Crystal	System	Method	Remark	Bader charge of Al (ground state) [e]	Bader charge of Al (with the core hole, counting its charge) [e]
α-Al2O3(0001) with mixed termination after chlorination, 5.1 terminal Cl and 5.1 bridging OH per square nanometre	surface Al atom (bonded to 3 O and Cl, and to O of the adsorbate; 1.8 Å below the adsorbate-free surface's top heavy atom) beside the adsorbed product of the step O-H* + AlMe2(OiPr) → O-AlMe(OiPr)* + CH4, coverage 0.73 per nm²	r2SCAN on r2SCAN+rVV10 geometries	the product may have lower forms	2.48	2.84